orthorhombic Ga2In2N5Y (Imm2, #44) / BEEF-vdW / electron effective mass m* 0.10 mₑ
tetragonal CdMgSe4Zn2 (I-42m, #121) / r²SCAN+D3(BJ)-ATM / electron effective mass m* 0.15 mₑ
orthorhombic Mo3V6W2Zn (Immm, #71) / HSE / calculated E_g 0.00 eV
orthorhombic ReRh2 (Cmcm, #63) / AM05 / formation energy per atom -0.20 eV/atom